DFT results

With r2SCAN+D4, we obtain for monoclinic PBrCl8 [Cm, #8] a net spin moment of 0.00 μB/atom. Calculations on B6Sb [Pm-3m] with DFT (PBE) yield a net spin moment of 0.00 μB/atom. With r2SCAN+rVV10, we obtain for hexagonal MoSi2N4 [P6_3/mmc, #194] an incompressibility of 138 GPa. Calculations on monoclinic (C4H6N2)Br2 [C2/m, #12] with r2SCAN+D4 yield a calculated minimum direct energy gap of 1.17 eV. With r2SCAN meta-GGA, we obtain for cubic PtMgLiSb [F-43m, #216] a volume of 17.3 A^3/atom. Calculations on trigonal MgCu2S2 [P-3m1, #164] with AFQMC on cohesion (against r2SCAN+rVV10) yield an AFQMC correction to E_coh of -0.29 eV atom⁻¹. Calculations on monoclinic AuCuK2Br6 [P2_1/c, #14] (gap: HSE06, wavelength: 1550, thickness: 500) with r2SCAN+rVV10 with independent particles and HSE06's gap, where absorption reaches 1 per μm (remark: by direct transitions alone, 0.06 eV above the indirect gap) yield an absorption onset (α = 1 μm⁻¹) of 0.72 eV. Calculations on triclinic CoLiP3O9 [P1, #1] with r2SCAN+U yield a mass per unit volume of 3.24 g/cm³ and a decomposition energy ΔEd (compound minus competing phases) of 6 meV atom⁻¹.